Computed values

1. Hf2GeO6 (Immm, No. 71): r2SCAN (remark: doubtful: it includes the strain energy of another functional's geometry) heat of formation -2.8 eV per atom
2. SnSi3C2Ge2 (Cmm2, No. 35): r2SCAN heat of formation 0.4 eV per atom
3. CaZnF4 (P4/mmm, No. 123): LDA heat of formation -3.3 eV per atom
4. Mg2Cd2HgTe5 (P3m1): PBE heat of formation -0.6 eV per atom